Ti$_2$Ni$_2$IrPdAl$_2$ (space group P$\bar{4}$m2), Ir-193 Moessbauer spectrometry; DFT-r2SCAN; Ir quadrupole splitting -0.14 mm/s; principal component of the electric field gradient at the iridium site -0.90 ×10²¹ V/m²; asymmetry parameter of the electric field gradient at Ir 0.32
RhIr2Pt2 (space group C2/m), 193Ir Mössbauer spectrum; DFT-r2SCAN; Ir quadrupole splitting -0.21 mm/s; principal component of the electric field gradient at the iridium site -1.24 ×10²¹ V/m²; asymmetry parameter of the electric field gradient at Ir 0.90
La$_2$Au$_2$Ge$_3$ (space group Cmcm), Au-197 Moessbauer spectrometry; DFT-r2SCAN; Au quadrupole splitting -1.08 mm/s; principal component of the electric field gradient at the gold site -9.11 ×10²¹ V/m²; asymmetry parameter of the electric field gradient at Au 0.88
LaIr$_2$GaSi (space group I4mm), Ir-193 Moessbauer spectrometry; DFT-r2SCAN; Ir quadrupole splitting -0.79 mm/s; principal component of the electric field gradient at the iridium site -4.81 ×10²¹ V/m²; asymmetry parameter of the electric field gradient at Ir 0.64
La$_2$Au (space group Cmc2$_1$), Au-197 Moessbauer spectrometry; DFT-r2SCAN; Au quadrupole splitting 2.04 mm/s; principal component of the electric field gradient at the gold site 18.4 ×10²¹ V/m²; asymmetry parameter of the electric field gradient at Au 0.53
Ag$_3$IrBr$_2$F$_6$ (space group C2/m), Ir-193 Moessbauer spectrometry; DFT-r2SCAN; Ir quadrupole splitting 4.48 mm/s; principal component of the electric field gradient at the iridium site 27.7 ×10²¹ V/m²; asymmetry parameter of the electric field gradient at Ir 0.56
Cu$_3$Au$_4$Al (space group I4/mmm), Au-197 Moessbauer spectrometry; DFT-r2SCAN; Au quadrupole splitting -0.66 mm/s; principal component of the electric field gradient at the gold site -5.99 ×10²¹ V/m²; asymmetry parameter of the electric field gradient at Au 0.53
Zr$_3$NiIr$_2$In$_2$Al (space group Amm2), Ir-193 Moessbauer spectrometry; DFT-r2SCAN; Ir quadrupole splitting 6.48 mm/s; principal component of the electric field gradient at the iridium site 41.2 ×10²¹ V/m²; asymmetry parameter of the electric field gradient at Ir 0.34
CsAuCl$_4$ (space group C2/c), Au-197 Moessbauer spectrometry; r2SCAN+rVV10; Au quadrupole splitting -0.32 mm/s; principal component of the electric field gradient at the gold site -2.78 ×10²¹ V/m²; asymmetry parameter of the electric field gradient at Au 0.71
Sc$_3$RhAu$_2$ (space group P4/mmm), Au-197 Moessbauer spectrometry; DFT-r2SCAN; Au quadrupole splitting -0.32 mm/s; principal component of the electric field gradient at the gold site -2.99 ×10²¹ V/m²; asymmetry parameter of the electric field gradient at Au 0.00
Sc$_8$IrCu$_2$ (space group C2/m), Ir-193 Moessbauer spectrometry; DFT-r2SCAN; Ir quadrupole splitting -2.03 mm/s; principal component of the electric field gradient at the iridium site -11.7 ×10²¹ V/m²; asymmetry parameter of the electric field gradient at Ir 0.90
Sr2Au2In3 (space group C2/m), 197Au Mössbauer spectrum; DFT-r2SCAN; Au quadrupole splitting 1.20 mm/s; principal component of the electric field gradient at the gold site 10.7 ×10²¹ V/m²; asymmetry parameter of the electric field gradient at Au 0.56
Ir$_2$CuSn$_4$ (space group R$\bar{3}$m), Ir-193 Moessbauer spectrometry; DFT-r2SCAN; Ir quadrupole splitting -1.82 mm/s; principal component of the electric field gradient at the iridium site -11.8 ×10²¹ V/m²; asymmetry parameter of the electric field gradient at Ir 0.00
FeIr$_4$Ga$_3$ (space group P4/mmm), Ir-193 Moessbauer spectrometry; DFT-r2SCAN; Ir quadrupole splitting 0.42 mm/s; principal component of the electric field gradient at the iridium site 2.69 ×10²¹ V/m²; asymmetry parameter of the electric field gradient at Ir 0.36
Zr$_2$Co$_2$Ir$_2$ZnAl (space group P$\bar{4}$m2), Ir-193 Moessbauer spectrometry; DFT-r2SCAN; Ir quadrupole splitting -0.37 mm/s; principal component of the electric field gradient at the iridium site -2.14 ×10²¹ V/m²; asymmetry parameter of the electric field gradient at Ir 0.81
Hf$_3$AuC$_2$ (space group P6$_3$/mmc), Au-197 Moessbauer spectrometry; DFT-r2SCAN; Au quadrupole splitting -4.73 mm/s; principal component of the electric field gradient at the gold site -44.6 ×10²¹ V/m²; asymmetry parameter of the electric field gradient at Au 0.00
LuIrH$_3$ (space group Cmcm), Ir-193 Moessbauer spectrometry; DFT-r2SCAN; Ir quadrupole splitting 3.28 mm/s; principal component of the electric field gradient at the iridium site 21.3 ×10²¹ V/m²; asymmetry parameter of the electric field gradient at Ir 0.04
Ca$_3$Ir$_2$Si$_3$ (space group Cmcm), Ir-193 Moessbauer spectrometry; DFT-r2SCAN; Ir quadrupole splitting 2.52 mm/s; principal component of the electric field gradient at the iridium site 16.3 ×10²¹ V/m²; asymmetry parameter of the electric field gradient at Ir 0.04
LaIrIn$_4$ (space group Pmma), Ir-193 Moessbauer spectrometry; DFT-r2SCAN; Ir quadrupole splitting -1.09 mm/s; principal component of the electric field gradient at the iridium site -7.00 ×10²¹ V/m²; asymmetry parameter of the electric field gradient at Ir 0.25
VRhIrGa (space group I$\bar{4}$m2), Ir-193 Moessbauer spectrometry; DFT-r2SCAN; Ir quadrupole splitting 1.24 mm/s; principal component of the electric field gradient at the iridium site 8.06 ×10²¹ V/m²; asymmetry parameter of the electric field gradient at Ir 0.03
Zr$_2$MnIr (space group P4/mmm), Ir-193 Moessbauer spectrometry; DFT-r2SCAN; Ir quadrupole splitting 1.83 mm/s; principal component of the electric field gradient at the iridium site 11.9 ×10²¹ V/m²; asymmetry parameter of the electric field gradient at Ir 0.00
Sr$_2$AuUS$_5$ (space group Cmc2$_1$), Au-197 Moessbauer spectrometry; DFT-r2SCAN; Au quadrupole splitting 3.57 mm/s; principal component of the electric field gradient at the gold site 30.3 ×10²¹ V/m²; asymmetry parameter of the electric field gradient at Au 0.83
Ag$_6$AuSb (space group P4/mmm), Au-197 Moessbauer spectrometry; DFT-r2SCAN; Au quadrupole splitting -0.70 mm/s; principal component of the electric field gradient at the gold site -6.61 ×10²¹ V/m²; asymmetry parameter of the electric field gradient at Au 0.00
GdAu$_2$ (space group I4/mmm), Au-197 Moessbauer spectrometry; DFT-r2SCAN; Au quadrupole splitting -1.00 mm/s; principal component of the electric field gradient at the gold site -9.45 ×10²¹ V/m²; asymmetry parameter of the electric field gradient at Au 0.08
BaAuPuTe3 (space group Cmcm), 197Au Mössbauer spectrum; r2SCAN+rVV10; Au quadrupole splitting -0.72 mm/s; principal component of the electric field gradient at the gold site -6.20 ×10²¹ V/m²; asymmetry parameter of the electric field gradient at Au 0.78
RbAuSeS$_2$ (space group C2/c), Au-197 Moessbauer spectrometry; r2SCAN+rVV10; Au quadrupole splitting -5.81 mm/s; principal component of the electric field gradient at the gold site -54.7 ×10²¹ V/m²; asymmetry parameter of the electric field gradient at Au 0.05
La$_3$IrAs (space group Cmcm), Ir-193 Moessbauer spectrometry; r2SCAN+rVV10; Ir quadrupole splitting -1.51 mm/s; principal component of the electric field gradient at the iridium site -9.35 ×10²¹ V/m²; asymmetry parameter of the electric field gradient at Ir 0.55
La2Ni4AuSi3 (space group P-4m2), 197Au Mössbauer spectrum; DFT-r2SCAN; Au quadrupole splitting 1.89 mm/s; principal component of the electric field gradient at the gold site 17.8 ×10²¹ V/m²; asymmetry parameter of the electric field gradient at Au 0.00
Sc2IrPtGa4 (space group Amm2), 193Ir Mössbauer spectrum; DFT-r2SCAN; Ir quadrupole splitting 1.79 mm/s; principal component of the electric field gradient at the iridium site 11.6 ×10²¹ V/m²; asymmetry parameter of the electric field gradient at Ir 0.05
Hf$_3$Ir$_2$PdAl$_3$ (space group P$\bar{6}$2m), Ir-193 Moessbauer spectrometry; DFT-r2SCAN; Ir quadrupole splitting 7.01 mm/s; principal component of the electric field gradient at the iridium site 45.5 ×10²¹ V/m²; asymmetry parameter of the electric field gradient at Ir 0.00
ScIr4Ga3 (space group P4/mmm), 193Ir Mössbauer spectrum; DFT-r2SCAN; Ir quadrupole splitting 1.55 mm/s; principal component of the electric field gradient at the iridium site 9.91 ×10²¹ V/m²; asymmetry parameter of the electric field gradient at Ir 0.29
Y$_3$IrC$_4$ (space group C2/m), Ir-193 Moessbauer spectrometry; DFT-r2SCAN; Ir quadrupole splitting -7.65 mm/s; principal component of the electric field gradient at the iridium site -49.2 ×10²¹ V/m²; asymmetry parameter of the electric field gradient at Ir 0.23